Simulation summary

According to GGA-PBE, Ba$_{2}$ZrTiO$_{6}$ (Amm2, no. 38) (-3% (001) biaxial strain) has a conduction-band effective mass of 0.62 m_0.

At the GGA-PBEsol level, BaSrHfTiO6 (Pmmm) (+1.5% uniaxial strain along [001]) (remark: doubtful: the result may have an error that comes from the set-up or the analysis) shows a conduction-band effective mass of 0.63 m_0.

At the GGA-PBE level, Mg2Zn3O5 (R3m) (at 6 GPa) shows a conduction-band effective mass of 0.23 m_0.

According to LDA, In$_{2}$GaP$_{3}$ (P3m1, no. 156) has a conduction-band effective mass of 0.07 m_0.

According to LDA, Ta$_{3}$VO$_{10}$ (Pm, no. 6) (6 GPa) (remark: doubtful) has a conduction-band effective mass of 1.38 m_0.

At the vdW-DF level, KAgCl2 (P4/mmm) shows a conduction-band effective mass of 0.36 m_0.

At the PBE+D3 level, InGaAlAs$_{3}$ (Cm, no. 8) (remark: doubtful: the gap is so narrow that the bands may be inverted) shows a conduction-band effective mass of 0.03 m_0.

According to GGA-PBEsol, Cd4HgTe5 (Imm2) (+1.5% uniaxial strain along [100]) (remark: doubtful: the gap is so narrow that the bands may be inverted) has a conduction-band effective mass of 0.03 m_0.

At the GGA-PBEsol level, 21R-carborundum (ε_[0001] = +3%, uniaxial) shows a conduction-band effective mass of 0.52 m_0. As measured, unstrained SiC (alpha, wurtzite, P63mc) has an electron mass of 0.6 m_e (300 K).

According to GGA-PBE, Ba$_{2}$ZrSnO$_{6}$ (Fm$\bar{3}$m, no. 225) (ε_[111] = +1.5%, uniaxial) has a conduction-band effective mass of 0.45 m_0.

At the GGA-PBE level, B$_{3}$N$_{2}$P (Imm2, no. 44) (ε_[100] = -0.8%, uniaxial) shows a conduction-band effective mass of 0.32 m_0.

According to r²SCAN, K$_{3}$TaO$_{8}$ (I$\bar{4}$2m, no. 121) has a conduction-band effective mass of 1.55 m_0.

At the GGA-PBEsol level, ordered Si$_{2.5}$Ge$_{0.5}$N$_{4}$ (Pm, no. 6) (ε_[010] = +1.2%, uniaxial) shows a conduction-band effective mass of 0.49 m_0.

According to rSCAN, Cd$_{7}$S$_{6}$Se (R3m, no. 160) has a conduction-band effective mass of 0.13 m_0.

At the WC level, Ba2ZnS3 (Pnma) (-1% biaxial strain in the (001) plane) shows a conduction-band effective mass of 0.52 m_0.

According to GFN1-xTB (tight binding), an isolated sheet of ordered MoS$_{0.5}$Se$_{1.5}$ (under an in-plane biaxial strain of +0.75%) has a conduction-band effective mass of 0.57 m_0.